First-principles data

[r²SCAN+rVV10] rhodium nickel telluride RhNi₂Te₆ in P-31m, (11-20)-oriented surface, 10.1 Å thick film: workfunction = 4.91 eV
[HSE06 hybrid DFT] intermetallic Mn₄GaAl₅ in C2/m, (1 0 0)-oriented surface, 5.9 Å thick film: workfunction = 4.26 eV
[vdW-DF-cx] intermetallic Pt₅Zn in P4/mmm, (1 0 1)-oriented surface, 10.7 Å thick film: workfunction = 5.23 eV
[rMS-RPBEl] intermetallic YSc₄ in I4/mmm, (1 1 0)-oriented surface, 4.7 Å thick film: workfunction = 2.55 eV